amorphous InGaZnO₄ cooled from the melt at 270 K/ps, O atom (bonded to 3 Ga; to 3 Ga and 1 Zn without the defect; 3.71 Å from the defect) at an O vacancy holding two H (charge +2; as one H on metal and a hydroxyl; the missing O was bonded to 2 Ga and 1 Zn; nearest metals Ga at 1.8 Å, Zn at 1.9 Å, Ga at 2.4 Å, In at 2.8 Å and Zn at 3.6 Å) | HSE06 on r2SCAN geometries (remark: such values missed their lab check; a learned potential made the glass; includes a lasting rearrangement of the glass; the sign means little, as η is near 1) | ¹⁷O NMR quadrupolar coupling parameter C_Q -4.47 MHz
isolated system of one neutral antimony atom and one neutral hafnium atom, lowest electronic state found | scalar-relativistic r2SCAN | energy of the HOMO with the atoms 0.4 Å apart -4.42 eV | energy of the HOMO with the atoms 0.45 Å apart -4.74 eV | energy of the HOMO with the atoms 0.5 Å apart -4.67 eV | energy of the HOMO with the atoms 0.6 Å apart -4.78 eV | energy of the HOMO with the atoms 0.7 Å apart -4.67 eV | energy of the HOMO with the atoms 0.8 Å apart -4.62 eV
the reaction Ru(Me-amd)2* → Ru(CH3NC(CH3)NCH2)(Me-amd)* + H* on Ru(0001), Me-amd: N,N'-dimethylacetamidinate | r2SCAN+rVV10//rev-vdW-DF2 (remark: the same calculation in rev-vdW-DF2 missed its lab check) | Ea from the adsorbed reactant 0.45 eV
monoclinic HfO₂(1̄11) hydroxylated to 2.3 bridged and 2.3 terminal OH groups/nm², Hf atom (in C8H20HfN2; bonded to 2 N, and to 4 O of the surface) of the adsorbed product of the step O-H* + O-Hf(NEt2)3* → (O)2Hf(NEt2)2* + HNEt2 (earlier: Hf(NEt2)4 binds at O-H and loses NEt2 as HNEt2), coverage 0.76 per nm² | HSE06 ΔSCF on r2SCAN+rVV10 geometries (remark: not checked against measurements; the product may have lower forms; less sure for a transition metal in a compound) | core-level Hf 4f7/2 binding-energy shift (relative to Hf bonded to 4 N in gaseous Hf(NEt2)4) 0.26 eV